Calculated properties

tetragonal IrRb2CsO4 (space group I-4m2), F replacing O (F_O), 1 in 16 | r2SCAN+rVV10 | substitution energy E_sub -2.09 eV
stannite CdCu2GeSe4, Sc replacing Cd (Sc_Cd), 1 in 5 | PBEsol | substitution energy E_sub -1.50 eV
HfZrCN (space group I-4m2), B substituting for C, 1 in 8 | PET-OMat-S (machine-learned potential) | substitution energy E_sub 0.83 eV
rhombohedral Al6C3N2 (space group R-3m), Br replacing N (Br_N), 1 in 8 | vdW-DF3-opt2 | substitution energy E_sub 5.22 eV
tetragonal In3NP2 (space group I-4m2), Ga replacing In (Ga_In) (next to 2 N and 2 P), 1 in 15 | HSE06 | substitution energy E_sub -0.35 eV
ZnSiO3 (space group Ibam), Sn substituting for Zn, 1 in 8 | PBEsol | substitution energy E_sub 1.32 eV
ZrFe3B2 (space group P6/mmm), Cr substituting for Fe, 1 in 18 | SOGGA (remark: doubtful: it includes the strain energy of another functional's geometry) | substitution energy E_sub 0.61 eV
cubic Ti2Gd2O7 (space group Fd-3m), Zr replacing Gd (Zr_Gd), 1 in 8 | PBEsol | substitution energy E_sub 1.25 eV
cubic antiperovskite SnBa3O, Te replacing Sn (Te_Sn), 1 in 7 | MS0 (remark: doubtful: it includes the strain energy of another functional's geometry) | substitution energy E_sub -1.03 eV
monoclinic Lu2SiO5 (space group P2_1/c), Ge replacing Si (Ge_Si), 1 in 4 | r2SCAN+rVV10 | substitution energy E_sub 3.75 eV
tetragonal AgRu4MoNb2 (space group P4/mmm), Cu replacing Ag (Cu_Ag), 1 in 4 | PET-OMAD-S (machine-learned potential) | substitution energy E_sub -0.58 eV
trigonal Cr2MnSrO8 (space group P-3), W replacing Cr (W_Cr), 1 in 6 | r²SCAN (remark: not the ground state; doubtful) | substitution energy E_sub -1.63 eV
Ti6Ir7Al16 (space group Fm-3m), Au substituting for Ti, 1 in 6 | MACE-MPA-0 (machine-learned potential) | substitution energy E_sub -0.17 eV
Ti2InN (space group R-3m), Sn substituting for In, 1 in 7 | LDA (remark: doubtful: it includes the strain energy of another functional's geometry) | substitution energy E_sub 0.13 eV
monoclinic Zr4BN2 (space group P2_1/m), P replacing N (P_N), 1 in 8 | r2SCAN+D3(BJ)-ATM | substitution energy E_sub 2.16 eV
La2Pd5P2 (space group P4/mmm), Se substituting for P, 1 in 8 | HSE06 (remark: doubtful: this method may have relaxed the cell to another structure than the given one) | substitution energy E_sub 0.55 eV
tetragonal Rh2NiO4, S replacing O (S_O), 1 in 16 | r²SCAN (remark: doubtful: the reference from which the result counts may be unsound) | substitution energy E_sub 0.01 eV
SrMgSc2Au4 (space group R-3m), Hf substituting for Sc, 1 in 8 | HSE06 | substitution energy E_sub 0.83 eV
Ba2VS4 (space group I4/mmm), Fe substituting for V, 1 in 5 | HSE06 (remark: doubtful: it includes the strain energy of another functional's geometry) | substitution energy E_sub 1.36 eV
trigonal InAuLu (space group P31m), Cd replacing Au (Cd_Au) (next to 3 In and 6 Lu), 1 in 9 | r2SCAN+SOC (remark: doubtful: it includes the strain energy of another functional's geometry) | substitution energy E_sub 1.44 eV
tetragonal Al2Ni3PdHf2 (space group P-4m2), Fe replacing Ni (Fe_Ni) (site 2 of 3), 1 in 12 | HSE06 | substitution energy E_sub 1.36 eV
CsKMgPb (space group Pm), Sb substituting for Pb, 1 in 12 | LDA (remark: doubtful: it includes the strain energy of another functional's geometry) | substitution energy E_sub -0.85 eV
β′-MoO3 (space group P21/c), Re substituting for Mo (site 2 of 2), 1 in 8 | LDA (remark: doubtful: it includes the strain energy of another functional's geometry) | substitution energy E_sub 1.03 eV
BeGeAs2 (space group I-42d), Te substituting for As, 1 in 20 | PBEsol | substitution energy E_sub 1.03 eV